DFT results

Q: What does DFT-LDA give for a perovskite-type SrTiO₃/SrHfO₃ superlattice with (111) interfaces (1 and 1 cation planes in turn, stress-free, space group P21/c, pseudocubic axes a ≤ b ≤ c, single domain at 0 K and fixed strain) (remark: the same calculation in r2SCAN+rVV10 missed its lab check; omits the quantum motion that keeps real SrTiO3 non-polar)?
A: The orientationally averaged static dielectric constant is 52.2, the total (electronic + ionic) out-of-plane dielectric constant is 47.8, the static dielectric constant along a is 51.9, the static relative permittivity along the b axis is 52.3 and the static permittivity ε_c is 52.3.

Q: What does harmonic transition-state theory on RPBE//rev-vdW-DF2 give for the reaction TaI5* + AlH3* → AlH3I* + TaI4* on Al-terminated Al3Ta(110) (remark: further bonds break past the saddle)?
A: The log10 of the forward rate coefficient in s⁻¹ per surface site at 200 °C, for unit coverages of the reactants is 6.6, the log10 of the forward rate coefficient in s⁻¹ per surface site at 300 °C, for unit coverages of the reactants is 7.6, the log10 of the forward rate coefficient in s⁻¹ per surface site at 400 °C, for unit coverages of the reactants is 8.3 and the log10 of the reverse rate constant in s⁻¹ at 300 °C, per site at unit coverages is -3.0.

Task: estimate the r2SCAN+rVV10 result for a freestanding (100)-oriented tetragonal Hf₀.₅Zr₀.₅O₂ (P42/nmc) thin film with a thickness of 8 cation layers (indexed on a 3.6 × 3.6 × 5.2 Å cell, Hf and Zr in alternate planes, bare) (remark: not checked against measurements; the film left that phase as it relaxed, and what it became depends on the search).
Answer: average bond length d_avg in cation layer 1 from the surface (mean of both sides of the slab) 2.107 angstrom, average bond length d_avg in cation layer 2 from the surface (mean of both sides of the slab) 2.134 angstrom, average bond length d_avg in cation layer 3 from the surface (mean of both sides of the slab) 2.115 angstrom and average bond length d_avg in cation layer 4 from the surface (mean of both sides of the slab) 2.124 angstrom

Q: What does HISS + transition-state theory with r2SCAN prefactors give for H interstitial in an amorphous Ga-Zn mixed oxide (Ga:Zn = 1:2 by moles of metal) (156-atom sample no. 5) (remark: a learned potential made the glass; the activation energy is too high, to judge by measurements)?
A: The trap-limited defect diffusivity at 100 °C as log10(D in cm²/s), E_F at the CBM, trapping in charge state -1 is -28.6, the trap-limited defect diffusivity at 200 °C as log10(D in cm²/s), E_F at the CBM, trapping in charge state -1 is -23.0, the trap-limited defect diffusivity at 300 °C as log10(D in cm²/s), E_F at the CBM, trapping in charge state -1 is -19.3 and the trap-limited defect diffusivity at 400 °C as log10(D in cm²/s), E_F at the CBM, trapping in charge state -1 is -16.7.

Q: What does DFT (PBEsol) give for hexagonal rhenium diboride (r2SCAN structure)?
A: The areal ballistic conductance for transport normal to the (0001) plane is 0.907 ×10¹⁵ S/m², the areal ballistic conductance for transport normal to the (101̄0) plane is 0.473 ×10¹⁵ S/m², the areal ballistic conductance for transport normal to the (112̄0) plane is 0.465 ×10¹⁵ S/m² and the areal ballistic conductance for transport normal to the (101̄1) plane is 0.585 ×10¹⁵ S/m².

Q: What does r2SCAN meta-GGA give for the Frank partial of vacancy type in BAs (F-43m) (Burgers vector 1/3⟨111⟩, line along ⟨110⟩, fault plane (111), lowest core structure found, dipole array with cores 14 Å apart) (remark: not checked against measurements)?
A: The Kb²/4π is 0.612 eV/Å and the mean dislocation formation volume per unit length for the As and B cores is 3.6 Å³/Å.

Q: What does HISS give for H_O (one H on an O site) in amorphous In-Ga-Zn oxide with In:Ga:Zn = 1:2:1 (mean over sites, Fermi level at the conduction band minimum, against ½O2 and ½H2) (remark: a learned potential made the glass; not checked against measurements)?
A: The energy required to form the defect in charge state +1 is 3.85 eV.

Task: estimate the r2SCAN+rVV10 result for an isolated TiO₂(100) slab of 6 cation planes built from the α-PbO₂-like Pbcn phase (indexed on a 4.5 × 5.5 × 4.9 Å cell, bare) (remark: not checked against measurements).
Answer: layer-resolved ECoN averaged over both slab faces, cation layer 1 from the surface 4.5, layer-resolved ECoN averaged over both slab faces, cation layer 2 from the surface 5.8 and layer-resolved ECoN averaged over both slab faces, cation layer 3 from the surface 5.7

Task: estimate the ωB97M-V//PBE0-D3(BJ) result for the gas-phase reaction BH2F → BF + H2 (remark: this method missed its lab check on main-group barriers).
Answer: enthalpy of activation at 298 K for a single step 396.0 kJ/mol

Q: What does RPBE give for O vacancy near the amorphous HfO₂/amorphous In₂O₃ interface (0.3 Å into the amorphous In2O3 from interface 2, total charge 0, reaction: the O vacancy + H2 → 2 H on its cations) (remark: one path at one site in one model; an end point may not be fully relaxed; not checked against measurements)?
A: The reverse reaction barrier is 0.49 eV.

Task: estimate the ωB97X-D3(BJ) result for the transition-state structure for vapor-phase formation of NH₃ and SiF(NH₂)₃ from HF and Si(NH₂)₄ (singlet path; second reactant: a molecular model of an amino group; surface modeled: silicon nitride).
Answer: r(H–F) for the bond being broken 1.37 angstrom, Mayer bond order (MBO) of the H–F bond being broken 0.28, r(Si–N) for the bond being broken 1.86 angstrom, Mayer bond order (MBO) of the Si–N bond being broken 0.81, d(H–N) of the forming bond 1.12 angstrom and Mayer's bond order for the nascent hydrogen-nitrogen bond 0.72

Q: What does r2SCAN meta-GGA give for an ordered alloy with titanium at a site fraction x = 1/16 on the germanium sublattice of Ge (germanium) (Fd3̄m, no. 227) (neutral Ge15Ti cell of symmetry F-43m, in tension along [111], other stresses relaxed) (remark: not checked against measurements; earlier instabilities weren't tested)?
A: The theoretical tensile strength, taken at the first true-stress peak is 12.9 GPa, the engineering strain at the peak of the tensile stress–strain curve is 18.6 % and the solute-induced relative change in the host's ideal strength in tension is -11.4 %.

Task: estimate the DD-r2SCAN result for a H–P defect pair (Hᵢ–P_Si) in 4H-carborundum (on the hexagonal site of Si, net spin 1 μB at charge +1 and 0 μB at charge 0, in a metastable form at charge +1) (remark: one charge is never the lowest (negative U)).
Answer: configuration-coordinate difference ΔQ between the q = +1 and q = 0 equilibrium geometries 1.36 amu^½ Å and largest shift in atomic position between the relaxed +1 and 0 charge states 0.29 angstrom

Q: What does r2SCAN-D4//ωB97X-D3(BJ) give for the gas-phase dissociative ionization e⁻ + ZnMe2(PH3) → ZnMe2 + PH3⁺ + 2 e⁻ (remark: not checked against measurements)?
A: The thermochemical threshold E_th(0 K) is 9.76 eV.

Task: estimate the r2SCAN+rVV10 result for a surface Si atom (bonded to O and 2 C, and to O of the adsorbate; 1.2 Å below the adsorbate-free surface's top heavy atom) beside reacted O3 (turned into CH3O3 (with CH3 from the slab, on Si)) on α-cristobalite SiO₂ (101) with a trimethylsiloxy grafting density of 2.4 nm⁻² and a surface OH density of 2.4 nm⁻² (coverage 0.61 per nm²) (remark: one of several forms of this termination; other products may be lower).
Answer: bonded Si–O distance 1.64 angstrom, minimum Si–C bond length 1.84 angstrom, length of the longest silicon–carbon bond 1.85 angstrom and surface–adsorbate Si–O bond length 1.69 angstrom

Task: estimate the DFT (PBEsol) result for interstitial hydrogen at the basal-plane ⟨a⟩-type edge dislocation in hexagonal Ru (elemental ruthenium) (P6₃/mmc, no. 194) (Burgers vector 1/3⟨11-20⟩, line along ⟨1-100⟩, glide plane (0001), one defect per 9.3 Å of line) (remark: the same calculation in r2SCAN missed its lab check in other metals).
Answer: segregation energy to the dislocation, sign chosen so that positive means attraction 0.41 eV